{"compound": "MgScCo4B4", "space_group": "P4/mmm", "system": "Zn substituting for Mg, 1 in 4", "method": "r2SCAN+rVV10", "substitution energy E_sub [eV]": 0.8}
{"compound": "ordered HgS0.4Te0.6", "space_group": "F222, No. 22", "system": "bismuth at the tellurium position (BiTe) (site 1 of 2), 1 in 9", "method": "LDA", "substitution energy E_sub [eV]": 1.1}
{"compound": "ordered In0.125Ga0.875Te0.25Se0.75", "space_group": "P1, No. 1", "system": "antimony at the tellurium position (SbTe) (next to 1 Ga and 2 In), 1 in 4", "method": "rVV10", "remark": "doubtful", "substitution energy E_sub [eV]": 1.0}
{"compound": "BaIrNiZn", "space_group": "R3m, No. 160", "system": "gallium at the zinc position (GaZn), 1 in 8", "method": "HSE06", "substitution energy E_sub [eV]": -0.6}
{"compound": "Nb2AlC MAX phase", "space_group": "P63/mmc, No. 194", "system": "palladium at the niobium position (PdNb), 1 in 16", "method": "HSE06", "substitution energy E_sub [eV]": 2.2}
{"compound": "BaAs2O6", "space_group": "C2/c, No. 15", "system": "germanium at the arsenic position (GeAs) (6-fold site), 1 in 8", "method": "r2SCAN", "substitution energy E_sub [eV]": 0.7}
{"compound": "CaIrO3-type magnesium metasilicate", "system": "carbon at the oxygen position (CO) (site 2 of 2), 1 in 36", "method": "MACE-MPA-0+D3(BJ) (machine-learned potential)", "substitution energy E_sub [eV]": 8.1}
{"compound": "La3CoBi", "space_group": "R-3m, No. 166", "system": "silicon at the bismuth position (SiBi), 1 in 7", "method": "r2SCAN", "substitution energy E_sub [eV]": 1.5}
{"compound": "BaHg2", "space_group": "Imma, No. 74", "system": "gold at the mercury position (AuHg), 1 in 16", "method": "MS1", "remark": "doubtful: it includes the strain energy of another functional's geometry", "substitution energy E_sub [eV]": -0.3}
{"compound": "SrRh2Sn2", "space_group": "Cmme, No. 67", "system": "indium at the tin position (InSn) (5-fold site), 1 in 12", "method": "N12", "remark": "doubtful: it includes the strain energy of another functional's geometry", "substitution energy E_sub [eV]": 0.7}
{"compound": "Mg5ZnN4", "space_group": "Pmmn", "system": "As substituting for N (6-fold site), 1 in 16", "method": "PET-OMat-S (machine-learned potential)", "substitution energy E_sub [eV]": 1.5}
{"compound": "LiBi3O4At2", "space_group": "C2, No. 5", "system": "nitrogen at the oxygen position (NO), 1 in 12", "method": "PBEsol", "remark": "doubtful: the cell isn't fully relaxed", "substitution energy E_sub [eV]": 4.1}
{"compound": "Ir2NiGa", "space_group": "Fm-3m, No. 225", "system": "manganese at the iridium position (MnIr), 1 in 16", "method": "r2SCAN+rVV10", "substitution energy E_sub [eV]": -0.8}
{"compound": "Pt3Ni3Ge2Si4", "space_group": "Pmm2, No. 25", "system": "gallium at the silicon position (GaSi) (site 3 of 4), 1 in 16", "method": "optB88-vdW", "remark": "doubtful: it includes the strain energy of another functional's geometry", "substitution energy E_sub [eV]": -0.5}
{"compound": "CsCuS", "space_group": "Cmcm, No. 63", "system": "selenium at the sulfur position (SeS), 1 in 12", "method": "MACE-MPA-0+D3(BJ) (machine-learned potential)", "substitution energy E_sub [eV]": 0.4}
{"compound": "Mg3Zn4O7", "space_group": "Imm2, No. 44", "system": "indium at the magnesium position (InMg) (site 2 of 2), 1 in 6", "method": "HSE06", "remark": "doubtful: it includes the strain energy of another functional's geometry", "substitution energy E_sub [eV]": 3.8}
{"compound": "MgCrPd6", "space_group": "Pmmm, No. 47", "system": "vanadium at the chromium position, 1 in 4", "method": "BEEF-vdW", "remark": "doubtful: it includes the strain energy of another functional's geometry", "substitution energy E_sub [eV]": -0.6}
{"compound": "ordered Ga0.8Al0.2P0.4As0.6", "space_group": "Imm2, No. 44", "system": "tellurium at the arsenic position (TeAs) (site 2 of 3), 1 in 15", "method": "PBEsol", "remark": "doubtful", "substitution energy E_sub [eV]": 1.0}
{"compound": "Li5Tl2", "space_group": "R-3m, No. 166", "system": "indium at the thallium position (InTl), 1 in 8", "method": "PBEsol", "substitution energy E_sub [eV]": -0.1}
{"compound": "Bi2Si3O9", "space_group": "P63/m, No. 176", "system": "sulfur at the oxygen position (SO) (next to 2 Si), 1 in 18", "method": "r2SCAN", "substitution energy E_sub [eV]": 4.2}
{"compound": "CuCo2Te4", "space_group": "I41/amd, No. 141", "system": "phosphorus at the tellurium position (PTe), 1 in 16", "method": "vdW-DF-cx", "remark": "doubtful: it includes the strain energy of another functional's geometry", "substitution energy E_sub [eV]": 0.0}
{"compound": "A15 V3Au", "space_group": "Pm-3n, No. 223", "system": "indium at the gold position (In_Au), 1 in 8", "method": "MS-PBEl", "remark": "doubtful: it includes the strain energy of another functional's geometry", "substitution energy E_sub [eV]": 0.8}
{"compound": "CuAlSTe", "space_group": "I212121, No. 24", "system": "cadmium at the aluminum position (CdAl), 1 in 8", "method": "r2SCAN", "substitution energy E_sub [eV]": 1.0}
{"compound": "Zn3Ta2O8", "space_group": "C2/c, No. 15", "system": "bismuth at the zinc position (BiZn) (site 1 of 2), 1 in 6", "method": "PBEsol", "substitution energy E_sub [eV]": 3.0}